Task: estimate the r2SCAN+rVV10 result for Ag at the Cu position (Ag_{Cu}) in TiCuAl (I4mm, tetragonal) (1/9 substitution).
Answer: substitution energy 0.60 eV

Task: estimate the MS1 result for Mg at the Au position (Mg_{Au}) in A15 V₃Au (1/8 substitution) (remark: doubtful: it includes the strain energy of another functional's geometry).
Answer: substitution energy 2.07 eV

Q: What does GGA-PBEsol give for Li at the Pd position (Li_{Pd}) in Ba₄Pd₃ (I-43d, cubic) (1/12 substitution) (remark: doubtful)?
A: The substitution energy is 1.34 eV.

Task: estimate the SCAN+rVV10 result for Ti substituting for Hf (site 1 of 3) in Hf5C4N (C2/m) (1 in 15) (remark: doubtful: it includes the strain energy of another functional's geometry).
Answer: substitution energy 0.51 eV

Task: estimate the r²SCAN result for Sb at the Bi position (Sb_{Bi}) in BaCuBiTe₃ (P-1, triclinic) (1/6 substitution).
Answer: substitution energy 0.42 eV

Task: estimate the HSE result for Na at the Pt position (Na_{Pt}) in Pt₂Al₃ (P-3m1, trigonal) (1/18 substitution) (remark: doubtful).
Answer: substitution energy 4.49 eV

Task: estimate the HSE result for P at the Te position (P_{Te}) (site 2 of 2) in Ge₈SSe₅Te₂ (Pm, monoclinic) (1/4 substitution) (remark: doubtful: it includes the strain energy of another functional's geometry).
Answer: substitution energy 1.13 eV

Task: estimate the PET-OMat-S (machine-learned potential) result for Sr at the Ca position (Sr_{Ca}) (4-fold site) in Ca₄PdN₂ (Cmcm, orthorhombic) (1/16 substitution).
Answer: substitution energy 0.24 eV

Task: estimate the LDA result for Ge at the Ir position (Ge_{Ir}) in L10 VIr (P4/mmm, tetragonal) (1/16 substitution) (remark: doubtful: it includes the strain energy of another functional's geometry).
Answer: substitution energy 0.17 eV

Task: estimate the LDA result for O substituting for C in Ti3AlC2 (P63/mmc) (1 in 16) (remark: doubtful: it includes the strain energy of another functional's geometry).
Answer: substitution energy -4.49 eV

Q: What does r²SCAN give for Zr at the Ca position (Zr_{Ca}) in Ca₂RhAgN (P4/mmm, tetragonal) (1/12 substitution)?
A: The substitution energy is 0.02 eV.

Q: What does PET-OMAD-S (machine-learned potential) give for Cl at the Te position (Cl_{Te}) in Ti₃Te (P1, triclinic) (1/8 substitution)?
A: The substitution energy is 0.57 eV.